Computed values

At the PBEsol on HSE06 geometries level, Ta on Si's site in 4H-SiC (P63mc) (4H polytype, charge -1, spin 1, on the quasi-cubic site of Si, about C3v symmetry, nucleus: C with 3 Si at 1.83 to 1.84 Å and 1 Ta at 2.07 Å, 2.07 Å from the atom with the most spin, mean of 3 alike) (remark: rough, as it's sensitive to the k-mesh) shows an isotropic HFCC for ¹³C of -2.10 MHz and an anisotropic ¹³C HFC A_aniso (A∥ = A_iso + 2A_aniso) of 1.25 MHz.
According to DFT-HSE06, substitutional Rh in cubic diamond (C) (charge 0, spin 1/2, about C3v symmetry, nucleus: C with 4 C at 1.48 to 1.55 Å, 4.34 Å from the atom with the most spin, mean of 3 alike) has an isotropic HFCC for ¹³C of 11.1 MHz, an anisotropic ¹³C HFC A_aniso (A∥ = A_iso + 2A_aniso) of 1.57 MHz, a Voronoi spin population of the atom of 0.017 electrons, a PAW-sphere s spin population of the atom of 0.002 electrons and a spin-up minus spin-down p occupation in the atom's PAW sphere of 0.005 electrons.